{"compound": "Hf4TaSe10", "space_group": "P-3m1", "system": "As substituting for Se (site 1 of 5), 1 in 40", "method": "optB88-vdW", "density of states within about 0.4 eV of the Fermi energy [states/eV per atom]": 0.238}